According to r²SCAN with HSE06 band edges, a FeZn$_{13}$/GaN(10$\bar{1}$0) Schottky junction (remark: this method failed its lab check) has an electron barrier of 1.21 eV and a hole barrier of 1.94 eV.

According to r²SCAN with HSE06 band edges, V3Pd on Ga2AsP(001) (remark: this method failed its lab check) has an electron barrier of 1.20 eV and a hole barrier of 0.60 eV.

At the r²SCAN+rVV10 with HSE06 band edges level, the Li(110)–sinoite-structured Si$_{2}$N$_{2}$O(110) interface shows an electron barrier of 3.29 eV.

According to r²SCAN+rVV10 with HSE06 band edges, the Ti$_{4}$O$_{5}$(101)/TiO$_{2}$(101) [I4$_{1}$/amd] contact (remark: this method failed a lab check: a barrier's change between two metals on one substrate) has an electron barrier of 0.07 eV and a hole barrier of 3.52 eV.

At the r²SCAN with HSE06 band edges level, a NbNi$_{3}$/AlGaN$_{2}$(10$\bar{1}$0) Schottky junction (remark: this method failed its lab check) shows an electron barrier of 1.97 eV and a hole barrier of 2.21 eV.

According to r²SCAN with HSE06 band edges, a La$_{2}$Sn$_{5}$/α-Ga$_{2}$O$_{3}$(0001) Schottky junction (remark: this method failed its lab check) has an electron barrier of 0.88 eV and a hole barrier of 3.75 eV.

According to r²SCAN with HSE06 band edges, CuTe on CdSe(10-10) (remark: this method failed its lab check) has an electron barrier of 0.44 eV and a hole barrier of 0.97 eV.

At the r²SCAN with HSE06 band edges level, a Mo$_{5}$Si$_{3}$/Si(111) Schottky junction (remark: this method failed its lab check) shows an electron barrier of 0.53 eV and a hole barrier of 0.59 eV.